{"formula": "α-Bi2Te3", "case": "interstitial Ar atom", "xc": "DFT-HSE06", "distance from the Ar atom to its nearest neighbour, Te (charge +2) [Å]": 3.06, "distance from the Ar atom to its nearest neighbour, Te (charge 0) [Å]": 3.17}